Computed values

tetragonal O₆Sn₂Ti in P4₂/mnm, #136 / a learned potential, Reuss's bound at 300 K, on a structure that the potential relaxed and DFT didn't / Reuss-averaged bulk modulus BR at 300 K (ML potential) 219.1 GPa
rhombohedral CeN₂Sr in R3̄m, #166 / a learned potential, Reuss's bound at 300 K, on a structure that the potential relaxed and DFT didn't / Reuss-averaged bulk modulus BR at 300 K (ML potential) 124.6 GPa
tetragonal ordered ZnSe₀.₂₅S₀.₇₅ in I4̄2m, #121 / a learned potential, Reuss's bound at 300 K, on a structure that the potential relaxed and DFT didn't / Reuss-averaged bulk modulus BR at 300 K (ML potential) 75.5 GPa
tetragonal GeHf₃O₈ in I4̄2m, #121 / a learned potential, Reuss's bound at 300 K, on a structure that the potential relaxed and DFT didn't / Reuss-averaged bulk modulus BR at 300 K (ML potential) 229.1 GPa
monoclinic CdHg₂S₃ in Cc, #9 / a learned potential, Reuss's bound at 300 K, on a structure that the potential relaxed and DFT didn't / Reuss-averaged bulk modulus BR at 300 K (ML potential) 67.1 GPa
tetragonal Ba₃In₂O₆ in I4/mmm, #139 / a learned potential, Reuss's bound at 300 K, on a structure that the potential relaxed and DFT didn't / Reuss-averaged bulk modulus BR at 300 K (ML potential) 101.2 GPa
double perovskite La₂LiO₆Sb / a learned potential, Reuss's bound at 300 K, on a structure that the potential relaxed and DFT didn't / Reuss-averaged bulk modulus BR at 300 K (ML potential) 94.4 GPa
monoclinic GaMg₂N₄Sb in Pc, #7 / a learned potential, Reuss's bound at 300 K, on a structure that the potential relaxed and DFT didn't / Reuss-averaged bulk modulus BR at 300 K (ML potential) 140.2 GPa
rhombohedral FeMn₂NbO₆ in R3, #146 / a learned potential, Reuss's bound at 300 K, on a structure that the potential relaxed and DFT didn't / Reuss-averaged bulk modulus BR at 300 K (ML potential) 163.5 GPa
Ba4BiAsO in I4mm / a learned potential, Reuss's bound at 300 K, on a structure that the potential relaxed and DFT didn't / Reuss-averaged bulk modulus BR at 300 K (ML potential) 36.2 GPa
CdZnSi2P4 in I-4 / a learned potential, Reuss's bound at 300 K, on a structure that the potential relaxed and DFT didn't / Reuss-averaged bulk modulus BR at 300 K (ML potential) 89.6 GPa